DFT results

| formula | space group | system | theory | remark | result | lab value |
|---|---|---|---|---|---|---|
| MoW7 | P4/mmm | - | GFN1-xTB (tight binding) | - | atomic volume 17.2 Å3/atom | - |
| Ga2Al2TeSe5 | P1 | - | PET-MAD-S 1.6+D3(BJ) (machine-learned potential) | - | bulk modulus K 34 GPa | - |
| orthorhombic Al3P2As | Imm2 | - | PBEsol | - | hole eff. mass (directional harmonic avg.) 0.340 m_e; Hill-averaged shear modulus GH 43.39 GPa; VRH Young's modulus 110.6 GPa; Poisson's ratio (Voigt–Reuss–Hill average) 0.275; empirically predicted hardness HV 6.552 GPa | - |
| GeSi2C3 | P3m1 | - | LDA | - | atomic volume 10.7 Å3/atom | - |
| CaMgSe2 | P4/mmm | -0.5% biaxial strain in the (100) plane | PBEsol | - | energy relative to the unstrained structure 0.608 meV atom⁻¹; half-trace of the in-plane stress tensor (compression negative) -0.603 GPa | - |
| tetragonal InBN2 | P-4m2 | - | WC | - | calculated energy gap 0.77 eV | - |
| wurtzite-kesterite Ag2ZnSiS4 | - | uniaxial strain ε = -3% along [001] | r²SCAN | - | atomic volume 20.7 Å3/atom | - |
| BaNbP2O8 | C2/m | +2.25% uniaxial strain along [100], other dimensions held | r²SCAN | - | mean distance to the closest neighbouring atom 1.675 Å; d_min(P–first shell) 1.509 Å; longest P bond length in the first coordination shell 1.552 Å | - |
| ZnLa2 | Cmcm | on the lattice of MgLa2 | HSE06 | - | density of states N(E) averaged over approximately EF ± 0.2 eV 0.983 states/eV per atom | - |
| cubic ordered Hf0.5Ti0.5Ir3 | Fm-3m | - | HSE12s | - | vL (polycrystal) 5.541 km/s; aggregate shear-wave velocity VS 3.246 km/s; θD from the mean sound velocity 438.8 K | - |
| NiGe2 | Fm-3m | on the lattice of NiSi2 | rSCAN | - | density of states N(E) averaged over approximately EF ± 0.2 eV 0.286 states/eV per atom; average Fermi velocity 8.460 10⁵ m/s; largest atomic spin magnetic moment 0.000 Bohr magnetons | - |
| monoclinic Cd3ZnSe3Te | Cm | P = 3 GPa | rSCAN | - | calculated smallest direct gap 0.979 eV | - |
| Ag2CO3 | P21/m | at 12 GPa | HSEsol | - | calculated energy gap 1.92 eV | Ag2CO3 (monoclinic, P21/m) at ambient pressure: band gap = 2.5 eV |
| monoclinic InAsS | P21/m | - | PBEsol | without LO-TO splitting | maximum zone-center phonon frequency (no LO-TO splitting) 272 cm-1 | - |
| CuGeSbTe | R3m | - | SevenNet-0 (machine-learned potential) | - | heat of formation -0.03 eV atom⁻¹ | - |
| rhombohedral Bi2ScAlO6 | R3 | (0001) biaxial strain, ε = +0.75% | N12-SX | - | calculated smallest direct gap 4.356 eV | - |
| tetragonal TiPtNiZn | I-4m2 | -2.25% [100] uniaxial strain, lateral dimensions fixed | HSE06 | - | energy relative to the unstrained structure 4.941 meV atom⁻¹; applied uniaxial stress (σ > 0 for tension) -5.336 GPa | - |
| rhombohedral InGaY2N4 | R3m | uniaxial strain ε = +1.2% along [11-20] | PBEsol | - | atomic volume 15.7 Å3/atom | - |
| monoclinic Sr2ScSbO6 | C2/m | - | PBEsol | - | atomic volume 12.9 Å3/atom | - |
| rhombohedral NaAg2ScCl6 | R3 | - | HSE06 | without LO-TO splitting | maximum zone-center phonon frequency (no LO-TO splitting) 283 cm-1 | - |
| rhombohedral Rb4BeAs2 | R-3m | - | PBEsol | - | hole eff. mass (directional harmonic avg.) 1.653 m_e; Hill-averaged shear modulus GH 7.04 GPa; VRH Young's modulus 18.32 GPa; C11 27.01 GPa; C12 10.48 GPa | - |
| CrVO4-type GaPO4 | - | - | r²SCAN | - | bulk modulus K 125 GPa | - |
| orthorhombic BaSbAs | Amm2 | P = 1.5 GPa | LDA | - | atomic volume 29.4 Å3/atom | - |
| trigonal CsZnBiF6 | P312 | - | PBEsol | without LO-TO splitting | maximum zone-center phonon frequency (no LO-TO splitting) 427 cm-1 | - |